Relaxed structures from a DFT study of these cases:
- a Ga dangling bond (backed by two As and one O) with Si in place of the Ga near the interface of Al2O3 on Ga-terminated GaAs(001)
- a Ga dangling bond (backed by two As and one O) near the interface of Al2O3 on Ga-terminated GaAs(001)

They can include metastable forms and reference structures, such as a clean host or a free molecule. Learned potentials proposed many of the starting structures, and made any amorphous part.

A periodic cell (Al56As48Ga55HO95Si), relaxed in r2SCAN:
256
Lattice="11.3358 0 0 0 11.3358 0 -0.0466 0.1965 31.2178" pbc="T T T"
Ga 8.667 8.698 0.164
Ga 2.572 8.82 0.236
Ga 8.163 2.743 0.265
O 1.735 4.089 0.251
Ga 5.794 5.504 0.327
Ga 0.132 11.256 0.315
Ga 5.268 0.472 0.495
Ga 2.864 2.907 0.987
As 9.817 4.291 1.387
As 1.26 7.152 1.477
As 7.064 7.266 1.487
As 4.102 10.055 1.706
As 9.896 10.06 1.741
As 1.338 1.334 1.916
As 6.965 1.46 1.88
As 4.37 4.444 1.96
Ga 8.461 5.741 2.92
Ga 11.223 2.965 2.997
Ga 2.696 5.845 3.044
Ga 5.611 8.607 3.007
Ga 11.297 8.535 3.055
Ga 8.451 0.044 3.202
Ga 5.703 2.969 3.336
Ga 2.785 11.348 3.3
As 9.851 7.126 4.449
As 9.849 1.563 4.513
As 1.33 4.35 4.455
As 4.166 7.229 4.469
As 7 9.958 4.536
As 4.204 1.509 4.616
As 7.138 4.436 4.573
As 1.324 9.925 4.588
Ga 11.262 0.101 5.92
Ga 2.74 2.949 5.944
Ga 5.596 5.807 5.903
Ga 11.271 5.751 5.909
Ga 8.446 8.535 5.916
Ga 5.627 0.078 5.989
Ga 8.479 2.955 5.981
Ga 2.787 8.579 5.983
As 4.193 4.37 7.326
As 9.853 9.998 7.322
As 1.341 1.503 7.361
As 7.044 1.527 7.367
As 9.886 4.354 7.386
As 1.351 7.158 7.359
As 7.012 7.174 7.372
As 4.193 10.008 7.388
Ga 2.768 0.089 8.792
Ga 8.462 0.086 8.754
Ga 5.597 2.943 8.764
Ga 11.271 2.916 8.793
Ga 8.436 5.749 8.788
Ga 2.787 5.767 8.769
Ga 5.614 8.604 8.802
Ga 11.28 8.605 8.769
As 4.197 1.513 10.183
As 9.856 1.483 10.208
As 1.371 4.341 10.158
As 7.017 4.334 10.215
As 4.178 7.196 10.207
As 9.849 7.191 10.182
As 1.359 10.005 10.226
As 7.049 10.036 10.181
Ga 5.639 0.107 11.602
Ga 2.754 2.92 11.572
Ga 8.408 2.866 11.631
Ga 5.608 5.793 11.614
Ga 11.303 5.773 11.559
Ga 8.438 8.612 11.607
Ga 11.286 0.097 11.652
Ga 2.777 8.597 11.68
As 9.893 4.317 12.924
As 1.377 1.539 13.048
As 4.149 4.351 12.951
As 6.988 7.26 13.034
As 4.258 10.044 13.037
As 6.992 1.48 13.124
As 1.343 7.129 13.065
As 9.873 9.982 13.055
Ga 8.463 5.75 14.239
Ga 2.885 0.166 14.423
Ga 5.489 2.984 14.427
Ga 11.275 2.987 14.435
Ga 2.801 5.704 14.465
Ga 11.307 8.591 14.496
Ga 8.436 11.323 14.507
Ga 5.544 8.599 14.587
As 6.927 4.533 15.636
As 9.861 1.512 15.805
As 9.834 7.03 15.806
As 1.587 9.969 15.768
As 4.095 7.131 15.925
As 4.12 1.645 15.98
As 1.365 4.31 15.951
As 7.074 9.945 16.087
Ga 8.191 2.932 16.871
Ga 0.224 0.198 16.965
Ga 5.808 0.399 17.22
Si 5.591 5.759 17.306
Ga 0.165 5.97 17.309
Ga 8.2 8.002 17.314
Ga 2.397 2.718 17.593
Ga 2.669 8.545 17.643
O 6.987 1.786 17.872
O 6.622 7.061 17.905
O 0.909 7.672 17.886
O 1.295 1.237 18.183
O 8.695 3.703 18.449
O 11.164 10.406 18.414
O 4.333 8.393 18.64
O 4.78 11.231 18.688
O 9.419 7.998 18.836
Al 11.106 8.697 18.789
O 11.254 5.085 18.918
O 2.858 3.888 18.982
O 2.312 9.972 19.207
Al 7.543 2.434 19.484
Al 1.12 11.286 19.544
Al 5.802 7.618 19.562
Al 10.026 3.876 19.667
Al 4.008 9.752 19.775
Al 5.208 0.786 20.107
O 6.375 3.776 20.067
Al 4.386 4.037 20.085
Al 1.385 4.752 20.117
O 6.921 0.754 20.307
O 9.133 2.306 20.298
O 0.346 3.168 20.336
O 4.93 6.06 20.262
O 1.88 6.6 20.276
O 7.347 6.909 20.358
O 6.081 9.303 20.429
Al 8.887 7.687 20.564
O 11.302 8.587 20.571
O 4.352 2.226 20.701
Al 7.225 5.199 20.792
O 10.898 11.279 20.762
O 9.04 4.912 20.851
O 1.857 0.878 20.998
Al 3.457 6.696 21.046
O 8.738 9.365 21.101
O 3.834 8.446 21.152
Al 7.335 10.5 21.194
O 4.283 11.008 21.183
Al 9.739 1.125 21.344
O 3.069 4.648 21.265
Al 0.569 7.071 21.402
O 0.306 5.29 21.647
Al 10.405 9.8 21.58
Al 0.901 2.207 21.659
Al 3.386 1.177 21.825
O 9.88 7.132 22.044
O 8.568 0.243 22.219
Al 5.014 9.285 22.241
Al 9.987 5.259 22.387
O 6.763 5.211 22.514
O 10.77 1.845 22.612
O 2.165 2.735 22.815
O 6.469 10.331 22.834
O 3.533 6.553 22.912
Al 2.972 4.479 23.025
O 1.045 7.683 23.011
O 6.034 7.874 23.019
O 6.673 2.109 23.253
O 9.021 3.85 23.305
Al 5.386 6.187 23.309
O 10.75 9.69 23.314
O 3.986 0.843 23.461
Al 7.231 3.796 23.498
O 4.627 4.371 23.602
O 3.72 9.404 23.6
Al 7.658 0.345 23.749
Al 10.641 7.616 23.822
Al 2.638 7.919 23.796
Al 9.842 2.453 23.996
O 10.632 5.821 24.022
Al 7.134 8.858 24.078
O 1.488 0.685 24.28
Al 5.336 1.618 24.27
Al 0.374 10.666 24.467
Al 3.076 10.89 24.462
Al 1.538 2.568 24.611
O 2.027 4.438 24.556
O 8.243 10.188 24.561
O 8.767 7.806 24.675
O 8.76 1.392 24.834
O 11.157 3.081 24.957
O 1.755 9.682 25.013
O 6.812 4.209 25.147
O 5.294 6.284 25.065
O 6.419 0.496 25.206
Al 5 4.453 25.392
Al 10.866 4.801 25.397
O 4.675 2.646 25.51
O 2.318 7.179 25.471
Al 9.473 9.381 25.504
O 11.011 8.167 25.568
O 6.107 8.955 25.613
O 10.603 10.775 25.822
O 3.981 11.39 25.943
Al 2.242 5.457 26.017
Al 1.325 8.459 26.234
O 9.386 5.127 26.327
Al 5.847 7.332 26.331
Al 7.791 1.149 26.415
O 2.028 2.304 26.374
Al 5.646 10.521 26.371
Al 8.957 7.093 26.498
Al 3.704 1.729 26.604
O 3.756 4.862 26.64
Al 7.598 4.566 26.705
O 0.622 5.23 26.736
O 7.332 6.501 26.809
O 7.922 2.78 27.036
O 8.865 8.906 27.095
O 4.61 7.229 27.579
Al 10.539 11.087 27.551
O 6.681 11.489 27.61
O 9.076 0.684 27.799
Al 0.863 2.298 27.773
O 6.051 4.523 27.797
O 2.086 9.013 27.753
O 4.83 9.833 27.85
O 0.702 0.552 28.017
O 10.674 3.159 27.988
O 9.942 6.913 27.992
Al 10.4 5.171 28.099
O 4.352 1.678 28.219
Al 4.509 5.534 28.257
Al 9.013 2.652 28.428
Al 3.744 8.532 28.39
O 11.007 9.694 28.503
O 8.63 4.512 28.749
Al 9.653 8.545 28.763
Al 4.829 11.31 28.774
Al 1.423 10.35 28.917
O 1.86 2.836 29.121
O 3.032 5.38 29.111
Al 7.692 11.453 29.218
Al 6.953 4.858 29.289
O 3.022 11.29 29.292
Al 3.138 1.718 29.537
O 0.1 5.344 29.581
O 5.685 6.034 29.729
O 8.425 9.84 29.711
Al 1.714 4.575 29.793
O 8.284 1.845 29.877
O 3.512 8.477 30.069
O 6.009 11.448 30.086
H 10.778 0.959 30.396
O 9.784 7.723 30.468
O 1.171 10.139 30.702
O 6.904 4.223 30.924
O 3.942 1.973 31.058
Ga 10.859 6.258 31.141

A periodic cell (Al56As48Ga55HO95Si, charge -2), relaxed in r2SCAN:
256
Lattice="11.3358 0 0 0 11.3358 0 -0.0466 0.1965 31.2178" pbc="T T T"
Ga 8.662 8.701 0.158
Ga 2.577 8.823 0.237
Ga 8.165 2.752 0.268
O 1.706 4.062 0.256
Ga 5.799 5.508 0.32
Ga 0.136 11.258 0.315
Ga 5.27 0.475 0.499
Ga 2.859 2.903 0.994
As 9.82 4.298 1.378
As 1.261 7.153 1.463
As 7.067 7.267 1.483
As 4.105 10.057 1.705
As 9.897 10.061 1.731
As 1.339 1.328 1.921
As 6.968 1.464 1.874
As 4.369 4.448 1.945
Ga 8.464 5.74 2.916
Ga 11.22 2.968 2.989
Ga 2.698 5.856 3.03
Ga 11.303 8.537 3.045
Ga 5.612 8.605 3.004
Ga 8.457 0.049 3.193
Ga 5.705 2.973 3.327
Ga 2.79 11.344 3.306
As 1.332 4.358 4.433
As 9.856 7.13 4.432
As 9.85 1.566 4.501
As 4.164 7.23 4.454
As 7.008 9.963 4.519
As 4.21 1.514 4.606
As 7.141 4.434 4.563
As 1.325 9.919 4.582
Ga 11.266 0.104 5.911
Ga 2.744 2.959 5.93
Ga 5.593 5.804 5.892
Ga 11.276 5.756 5.896
Ga 8.454 8.545 5.905
Ga 5.635 0.082 5.977
Ga 8.479 2.953 5.973
Ga 2.791 8.576 5.976
As 1.348 1.512 7.335
As 4.191 4.37 7.324
As 7.014 7.177 7.337
As 9.861 10.004 7.317
As 7.047 1.526 7.361
As 9.889 4.36 7.363
As 1.358 7.156 7.35
As 4.202 10.009 7.366
Ga 2.779 0.101 8.761
Ga 8.467 0.088 8.758
Ga 5.598 2.942 8.762
Ga 11.28 2.926 8.77
Ga 2.783 5.763 8.776
Ga 8.44 5.768 8.756
Ga 5.625 8.599 8.775
Ga 11.293 8.61 8.766
As 4.202 1.498 10.17
As 9.867 1.507 10.185
As 1.358 4.339 10.16
As 7.02 4.365 10.177
As 4.189 7.205 10.184
As 9.857 7.189 10.157
As 1.382 10.023 10.199
As 7.06 10.008 10.16
Ga 11.305 0.117 11.623
Ga 2.757 2.909 11.558
Ga 8.419 2.912 11.592
Ga 5.612 5.806 11.605
Ga 11.285 5.782 11.563
Ga 8.465 8.603 11.599
Ga 5.647 11.405 11.577
Ga 2.798 8.615 11.662
As 4.144 4.355 12.917
As 1.376 1.544 13.047
As 6.999 1.504 13.006
As 9.862 4.353 12.959
As 1.344 7.159 13.022
As 7.017 7.251 13.027
As 9.901 10.005 13.009
As 4.288 10.012 13.059
Ga 8.432 5.771 14.342
Ga 2.903 0.164 14.419
Ga 5.492 2.967 14.362
Ga 11.292 3.031 14.442
Ga 2.791 5.702 14.424
Ga 8.444 11.41 14.373
Ga -0.011 8.611 14.458
Ga 5.688 8.634 14.631
As 6.874 4.439 15.668
As 9.889 1.517 15.759
As 9.827 7.138 15.816
As 1.643 9.924 15.768
As 4.092 1.692 15.943
As 4.301 6.918 15.868
As 1.363 4.374 15.965
As 7.203 10.095 15.99
Ga 0.225 0.165 16.924
Ga 8.164 2.841 16.883
Ga 5.765 0.384 17.145
Si 5.285 5.24 17.254
Ga 0.105 6.054 17.3
Ga 2.852 8.198 17.332
Ga 8.411 8.288 17.429
Ga 2.351 2.717 17.546
O 6.94 1.741 17.889
O 1.066 7.639 17.89
O 6.746 8 17.977
O 1.248 1.256 18.159
O 11.03 10.506 18.391
O 8.598 3.663 18.453
O 4.676 11.168 18.523
O 4.055 8.371 18.744
O 9.733 8.085 18.833
O 11.144 5.096 18.878
Al 0.158 8.85 18.884
O 2.711 3.762 19.103
Al 7.425 2.398 19.51
Al 6.001 7.798 19.529
O 1.844 9.921 19.464
Al 0.92 11.438 19.567
Al 9.875 3.88 19.679
Al 3.467 9.509 19.942
Al 5.148 0.473 20.018
Al 1.216 4.714 19.997
Al 4.343 3.689 20.06
O 6.25 3.748 20.086
O 7.551 6.961 20.245
O 6.844 0.642 20.32
O 9.003 2.289 20.336
O 0.205 3.138 20.297
O 1.942 6.425 20.333
O 5.236 6.334 20.368
Al 9.077 7.714 20.485
O 4.338 1.977 20.614
O 6.057 9.286 20.618
Al 7.004 5.349 20.726
O 0.017 8.542 20.68
O 10.824 11.298 20.79
O 8.947 4.89 20.869
O 1.763 0.959 21.003
Al 3.597 6.542 21.017
O 8.776 9.357 21.124
O 4.084 10.837 21.127
O 3.495 4.628 21.304
O 3.645 8.343 21.311
Al 7.348 10.463 21.258
Al 9.676 1.146 21.375
Al 0.629 7.001 21.447
O 0.277 5.222 21.631
Al 10.431 9.791 21.608
Al 0.847 2.301 21.674
Al 3.335 1.06 21.767
O 9.919 7.111 22.067
Al 5.005 9.231 22.22
O 8.537 0.239 22.261
Al 9.922 5.252 22.363
O 6.746 5.243 22.511
O 10.73 1.876 22.624
O 2.138 2.826 22.787
O 6.441 10.334 22.898
Al 3.093 4.476 23.034
O 3.572 6.445 22.962
O 1.077 7.63 23.053
O 6.013 7.869 23.08
O 6.671 2.114 23.261
O 8.992 3.864 23.334
O 10.77 9.702 23.345
O 3.977 0.84 23.417
Al 5.419 6.173 23.357
Al 7.196 3.817 23.479
O 3.726 9.39 23.639
O 4.708 4.294 23.698
Al 2.701 7.863 23.743
Al 7.631 0.359 23.776
Al 10.657 7.59 23.82
Al 9.82 2.48 24.019
O 10.633 5.8 24.016
Al 7.11 8.89 24.092
O 1.495 0.727 24.247
Al 5.312 1.647 24.252
Al 0.381 10.712 24.477
Al 3.077 10.888 24.461
Al 1.55 2.609 24.591
O 2.087 4.447 24.562
O 8.235 10.202 24.592
O 8.783 7.814 24.687
O 8.752 1.404 24.859
O 11.165 3.094 24.96
O 5.314 6.267 25.116
O 1.747 9.756 25.065
O 6.4 0.518 25.218
O 6.854 4.213 25.164
Al 10.885 4.81 25.396
Al 5.046 4.436 25.474
O 2.36 7.201 25.464
Al 9.492 9.39 25.485
O 4.703 2.628 25.563
O 11.029 8.16 25.572
O 6.113 8.962 25.647
O 10.6 10.797 25.825
O 3.976 11.394 25.939
Al 2.271 5.476 26.005
Al 1.35 8.473 26.211
O 9.415 5.133 26.343
Al 7.78 1.166 26.422
O 2.029 2.306 26.367
Al 5.869 7.338 26.358
Al 5.641 10.537 26.371
Al 8.985 7.116 26.494
Al 3.695 1.719 26.614
Al 7.635 4.58 26.709
O 3.757 4.865 26.683
O 0.649 5.242 26.729
O 7.364 6.517 26.833
O 7.927 2.79 27.06
O 8.894 8.926 27.093
O 4.619 7.24 27.599
Al 10.535 11.091 27.552
O 6.678 11.501 27.618
O 9.075 0.692 27.813
Al 0.868 2.303 27.761
O 6.06 4.539 27.785
O 2.086 9.009 27.759
O 4.825 9.848 27.853
O 0.702 0.559 28.015
O 10.683 3.166 27.988
O 9.964 6.926 27.993
Al 10.418 5.184 28.089
O 4.349 1.679 28.229
Al 4.516 5.546 28.277
Al 9.026 2.656 28.438
Al 3.745 8.545 28.392
O 11.01 9.71 28.517
O 8.645 4.523 28.754
Al 9.662 8.554 28.76
Al 4.835 11.319 28.781
Al 1.422 10.353 28.914
O 1.863 2.84 29.113
O 3.075 5.367 29.183
Al 7.699 11.462 29.217
Al 6.967 4.869 29.281
O 3.02 11.292 29.294
Al 3.133 1.719 29.541
O 0.119 5.351 29.569
O 5.713 6.054 29.723
O 8.424 9.847 29.706
Al 1.722 4.57 29.803
O 8.293 1.852 29.885
O 3.525 8.483 30.072
O 6.016 11.454 30.09
H 10.793 0.965 30.392
O 9.782 7.729 30.461
O 1.176 10.141 30.701
O 6.898 4.219 30.91
O 3.94 1.973 31.06
Ga 10.863 6.264 31.128

A periodic cell (Al56As48Ga55HO95Si, charge +2), relaxed in HSE06:
256
Lattice="11.3358 0 0 0 11.3358 0 -0.0466 0.1965 31.2178" pbc="T T T"
O 1.767 4.121 0.236
Ga 8.661 8.709 0.175
Ga 2.559 8.824 0.238
Ga 8.155 2.751 0.259
Ga 5.788 5.499 0.334
Ga 0.124 11.256 0.327
Ga 5.256 0.479 0.492
Ga 2.867 2.918 0.976
As 9.817 4.288 1.386
As 1.263 7.142 1.476
As 7.07 7.26 1.487
As 4.106 10.049 1.704
As 9.904 10.051 1.756
As 1.349 1.336 1.913
As 6.972 1.452 1.874
As 4.38 4.434 1.974
Ga 8.471 5.735 2.913
Ga 11.23 2.963 2.986
Ga 2.703 5.838 3.038
Ga 5.621 8.599 2.997
Ga 11.312 8.524 3.054
Ga 8.46 0.039 3.199
Ga 5.72 2.954 3.334
Ga 2.799 11.344 3.292
As 9.874 7.106 4.444
As 9.872 1.548 4.507
As 1.352 4.331 4.45
As 4.189 7.209 4.462
As 7.021 9.939 4.53
As 4.231 1.488 4.613
As 7.163 4.418 4.569
As 1.349 9.908 4.582
Ga 11.291 0.083 5.901
Ga 2.768 2.927 5.926
Ga 11.3 5.733 5.895
Ga 5.623 5.785 5.886
Ga 8.478 8.518 5.897
Ga 5.657 0.057 5.975
Ga 8.507 2.938 5.967
Ga 2.819 8.56 5.966
As 1.383 1.472 7.349
As 4.233 4.333 7.317
As 9.896 9.97 7.312
As 7.086 1.498 7.36
As 9.925 4.328 7.375
As 1.395 7.13 7.35
As 7.058 7.142 7.355
As 4.236 9.976 7.379
Ga 8.513 0.06 8.731
Ga 5.644 2.91 8.746
Ga 2.83 5.727 8.743
Ga -0.005 8.579 8.746
Ga 11.314 2.886 8.762
Ga 8.485 5.724 8.763
Ga 5.668 8.569 8.768
Ga 2.813 11.389 8.764
As 1.414 4.298 10.144
As 9.919 1.448 10.194
As 4.254 1.458 10.17
As 7.078 4.301 10.201
As 4.247 7.146 10.175
As 9.915 7.153 10.17
As 1.416 9.969 10.22
As 7.116 9.986 10.16
Ga 2.794 2.856 11.53
Ga 0.03 5.738 11.54
Ga 8.478 2.837 11.592
Ga 5.676 5.758 11.583
Ga 2.843 8.527 11.621
Ga 8.53 8.588 11.577
Ga 0.015 11.406 11.632
Ga 5.709 11.384 11.561
As 4.204 4.293 12.897
As 9.967 4.27 12.927
As 1.442 7.073 13.046
As 7.084 7.22 13.018
As 4.328 9.957 12.998
As 7.083 1.416 13.076
As 1.448 1.488 13.058
As 9.962 9.944 13.052
Ga 8.6 5.764 14.225
Ga 5.495 2.842 14.299
Ga 0.046 2.976 14.444
Ga 2.848 5.581 14.427
Ga 2.967 11.408 14.379
Ga 0.083 8.542 14.451
Ga 5.692 8.612 14.536
Ga 8.518 11.29 14.479
As 7.023 4.338 15.513
As 9.961 1.47 15.78
As 9.986 7.027 15.796
As 1.664 9.918 15.78
As 4.208 1.532 15.9
As 4.082 7.136 15.881
As 1.458 4.272 16.018
As 7.153 9.96 16.098
Si 5.981 6.106 16.571
Ga 8.33 2.847 16.905
Ga 0.322 0.185 16.976
Ga 8.385 8.094 17.243
Ga 5.886 0.415 17.254
Ga 0.258 5.978 17.352
Ga 2.607 2.611 17.535
O 6.909 6.941 17.547
Ga 2.617 8.706 17.797
O 7.078 1.773 17.875
O 0.946 7.706 17.968
O 1.397 1.214 18.179
O 8.717 3.731 18.437
O 11.242 10.408 18.435
O 4.387 8.481 18.58
O 3.431 3.709 18.706
O 4.812 11.367 18.731
O 9.423 8.028 18.857
Al 11.104 8.714 18.853
O 11.231 5.155 18.975
O 2.388 10.008 19.27
Al 7.542 2.47 19.493
Al 1.137 11.313 19.572
Al 9.977 3.947 19.697
Al 4.143 9.892 19.718
Al 5.528 7.719 19.89
O 6.362 3.801 20.015
Al 4.414 3.988 20.112
Al 5.201 0.876 20.207
O 4.826 5.953 20.223
O 6.914 0.845 20.343
O 9.11 2.395 20.341
Al 1.162 4.892 20.329
O 7.184 6.988 20.276
O 0.333 3.246 20.379
O 1.766 6.673 20.387
O 6.055 9.462 20.415
Al 8.766 7.739 20.548
O 11.283 8.681 20.623
Al 7.135 5.257 20.749
O 8.949 5.03 20.817
O 10.854 11.344 20.758
O 4.361 2.269 20.879
O 1.833 0.911 21.004
O 4.088 8.285 21.046
Al 3.37 6.595 21.075
O 8.68 9.422 21.064
O 2.901 4.628 21.203
Al 7.312 10.579 21.221
O 4.244 11.029 21.201
Al 9.702 1.183 21.362
Al 0.432 7.169 21.489
Al 10.329 9.874 21.601
Al 0.863 2.223 21.676
O 0.148 5.377 21.723
Al 3.329 1.203 21.893
O 9.775 7.212 22.033
O 8.552 0.269 22.236
Al 4.996 9.331 22.279
Al 9.827 5.339 22.426
O 6.702 5.252 22.477
O 10.729 1.899 22.618
O 2.142 2.724 22.829
O 3.457 6.558 22.903
O 6.443 10.371 22.85
Al 2.927 4.462 23.023
O 6.016 7.91 23.024
O 0.956 7.714 23.075
O 6.616 2.121 23.259
O 8.934 3.885 23.272
Al 5.34 6.222 23.321
O 10.694 9.731 23.325
O 3.956 0.815 23.484
Al 7.141 3.818 23.482
O 3.627 9.396 23.521
O 4.593 4.407 23.561
Al 7.632 0.38 23.778
Al 2.554 7.928 23.841
Al 10.55 7.677 23.881
Al 9.784 2.511 23.994
O 10.503 5.88 24.041
Al 7.115 8.886 24.116
O 1.445 0.688 24.282
Al 5.296 1.608 24.293
O 1.993 4.449 24.548
Al 0.333 10.67 24.494
Al 3.03 10.889 24.471
Al 1.482 2.585 24.636
O 8.209 10.224 24.591
O 8.724 7.856 24.692
O 8.726 1.431 24.831
O 11.106 3.139 24.934
O 1.726 9.676 25.014
O 6.753 4.236 25.133
O 5.234 6.313 25.058
O 6.392 0.521 25.223
Al 4.949 4.471 25.383
Al 10.804 4.849 25.404
O 4.597 2.665 25.48
O 2.263 7.19 25.492
O 10.963 8.214 25.598
O 6.058 8.976 25.613
Al 9.425 9.42 25.559
O 10.571 10.8 25.849
O 3.953 11.397 25.934
Al 2.197 5.462 26.031
O 9.33 5.152 26.336
Al 5.8 7.349 26.333
Al 1.279 8.475 26.267
Al 7.768 1.164 26.431
O 1.974 2.31 26.379
Al 5.624 10.543 26.394
Al 8.904 7.111 26.535
Al 3.656 1.736 26.599
O 3.721 4.877 26.622
Al 7.548 4.582 26.704
O 0.572 5.256 26.721
O 7.28 6.516 26.792
O 7.883 2.8 27.027
O 8.813 8.912 27.125
O 4.576 7.248 27.579
Al 10.517 11.114 27.581
O 6.675 11.493 27.607
O 9.054 0.713 27.795
Al 0.825 2.314 27.799
O 6.006 4.537 27.783
O 2.058 9.034 27.762
O 4.797 9.852 27.852
O 0.677 0.57 28.043
O 10.637 3.178 27.989
O 9.9 6.925 28.008
Al 10.347 5.18 28.117
O 4.313 1.674 28.206
Al 4.466 5.553 28.255
Al 8.975 2.668 28.421
Al 3.714 8.547 28.396
O 10.982 9.705 28.501
O 8.581 4.521 28.737
Al 9.628 8.56 28.787
Al 4.782 11.315 28.793
Al 1.398 10.361 28.935
O 2.95 5.429 29.037
O 1.842 2.856 29.122
Al 7.664 11.464 29.226
Al 6.901 4.846 29.284
O 2.99 11.305 29.305
Al 3.11 1.731 29.538
O 0.059 5.345 29.588
O 5.621 6 29.735
O 8.411 9.859 29.727
Al 1.686 4.601 29.782
O 8.261 1.858 29.87
O 3.498 8.498 30.069
O 5.984 11.458 30.078
H 10.756 0.965 30.413
O 9.775 7.738 30.478
O 1.153 10.137 30.71
O 6.897 4.232 30.923
O 3.934 1.979 31.047
Ga 10.843 6.269 31.147
